Computed values

(101)-oriented alpha-cristobalite SiO2 with 4.9 Q3 Si-OH surface sites per nm², band of the antisymmetric deformation of CH3 bonded to Si (6 modes per cell) at the reacting site before the step O-SiMe3* + AlMe3 → O-AlMe2* + SiMe4 (earlier: SiMe3(NMe2) binds at O-H and loses NMe2 as HNMe2), slab model with a cell area of 1.6 nm²
functional: PBEsol
remark: such values missed their lab check in r2SCAN+rVV10
harmonic wavenumber (intensity-weighted mean): 1388 cm-1